Calculated properties

[SOGGA] BeHg4STe4 (Imm2): calculated band gap Eg = 0.0 eV
[DFT-HSE06] AgZnInTe3 (P1): calculated band gap Eg = 1.0 eV
[RS-DDH] MgZn3S3Se (R3m): calculated band gap Eg = 3.1 eV
[DFT-r2SCAN] Mg3Zn3S2TeSe3 (Cm): calculated band gap Eg = 1.8 eV
[GW (G0W0@r2SCAN)] ZnIn2SiN4 (I-42m): calculated band gap Eg = 2.1 eV
[HSE12] Be5Pt (F-43m), -1.2% biaxial strain in the (001) plane: calculated band gap Eg = 0.4 eV
[DFT-HSE06] AlPS4 (I-4): calculated band gap Eg = 3.6 eV
[HSE12s] La2NiP2 (I4/mmm), +3% biaxial strain in the (100) plane: calculated band gap Eg = 0.0 eV
[HSE03] TiHfPtSe6 (P312): calculated band gap Eg = 0.8 eV
[HISS] ordered Mg0.2Zn0.8Se (I-4m2), -1.5% biaxial strain in the (001) plane: calculated band gap Eg = 3.1 eV
[DFT-HSE06] Sr3Ca3Pt3Ag2Au (C2): calculated band gap Eg = 0.0 eV
[DFT-r2SCAN] MgCd2ZnSO3 (Pm): calculated band gap Eg = 0.9 eV
[DFT-PBEsol] ordered Mg0.75Cd0.25S (P-43m): calculated band gap Eg = 2.6 eV
[AM05] Cs2SnCl5I (I4mm), on the lattice of Cs2GeCl5I: calculated band gap Eg = 1.3 eV
[DFT-HSE06] Ti2O (Pnnm), on the lattice of Zr2O: calculated band gap Eg = 0.0 eV
[PBEsol+DMFT] Pd4Ni (Immm), on the lattice of Rh4Ni: calculated band gap Eg = 0.0 eV